First-principles data

Crystal & Method & Remark & Result \\
\hline
Ta(110) coating on Zr-terminated orthorhombic perovskite-type CaZrO3(010) & r2SCAN+rVV10 & this method failed a lab check: a work of adhesion's change between two substrates & interfacial cleavage energy 2.21 J/m2; interfacial work of adhesion (bounded above by 2γ of the metal) 2.21 J/m2; contact angle θ 103 ° \\
Nb(110) coating on fluorite-type CaF2(110) & r2SCAN+rVV10 & this method failed a lab check: a work of adhesion's change between two substrates & interfacial cleavage energy 0.77 J/m2; interfacial work of adhesion (bounded above by 2γ of the metal) 0.77 J/m2; contact angle θ 134 ° \\
Au(001) on TiC(001) (rock salt structure) & r2SCAN+rVV10 & - & interfacial cleavage energy 2.15 J/m2; interfacial work of adhesion (bounded above by 2γ of the metal) 2.15 J/m2; contact angle θ 57 °; equilibrium interface separation deq 2.20 Å \\
Fm-3m GeTe(100) on I4/mmm SnF4(001) & r2SCAN+rVV10 & - & work of separation (WoS) 0.48 J/m2; shortest distance across the interface 2.51 Å; dipole potential step across the interface -2.92 eV \\
chalcopyrite CuAlTe2(001) on zircon-type ZrSiO4(110) & r2SCAN+rVV10 & - & work of separation (WoS) 0.12 J/m2; shortest distance across the interface 3.22 Å; dipole potential step across the interface -0.04 eV \\
Nb(110) on LiGaO2(010) (β-NaFeO2 structure) & r2SCAN+rVV10 & this method failed its lab check & interfacial cleavage energy 2.17 J/m2; interfacial work of adhesion (bounded above by 2γ of the metal) 2.17 J/m2; contact angle θ 97 ° \\
cubic BAs(110) on tetragonal Cu2CdSiTe4(110) & r2SCAN+rVV10 & - & work of separation (WoS) 0.59 J/m2; shortest distance across the interface 2.12 Å; dipole potential step across the interface 0.12 eV \\
Pm-3m HoHg(110) on Cmcm YSi(001) & r2SCAN+rVV10 & - & work of separation (WoS) 2.11 J/m2; shortest distance across the interface 2.77 Å; contact potential Vc 0.59 eV \\
orthorhombic LaRh(010) on orthorhombic Pd3B(001) & r2SCAN+rVV10 & - & work of separation (WoS) 2.43 J/m2; shortest distance across the interface 2.23 Å; contact potential Vc -2.26 eV \\
MAX-phase Ti2GaN(0001) on perovskite YScO3(100) & r2SCAN+rVV10 & this method failed a lab check: work of separation & work of separation (WoS) 2.35 J/m2 \\
monoclinic Ta2Se3(10-1) on trigonal Sm2O2S(0001) & r2SCAN+rVV10 & this method failed a lab check: work of separation & work of separation (WoS) 0.56 J/m2 \\
cubic YN(100) on orthorhombic Na2PtO2(001) & r2SCAN+rVV10 & - & work of separation (WoS) 0.65 J/m2; shortest distance across the interface 2.51 Å; dipole potential step across the interface 1.32 eV \\
rhombohedral SrNiF6(11-20) on cubic CrN(100) & r2SCAN+rVV10 & - & work of separation (WoS) 2.99 J/m2; shortest distance across the interface 1.83 Å; dipole potential step across the interface 3.59 eV \\
tetragonal Sn(110) on β-TeO3(0001) & r2SCAN+rVV10 & this method failed a lab check: work of separation & work of separation (WoS) 3.43 J/m2 \\
orthorhombic Bi2O2S(110) on orthorhombic Cd2GeAs4(100) & r2SCAN+rVV10 & - & work of separation (WoS) 0.62 J/m2; shortest distance across the interface 2.19 Å; dipole potential step across the interface -0.92 eV \\
P-421c Pd4S(001) on Pm-3n Nb3Pt(100) & r2SCAN+rVV10 & - & work of separation (WoS) 4.92 J/m2; shortest distance across the interface 2.57 Å; contact potential Vc 0.33 eV \\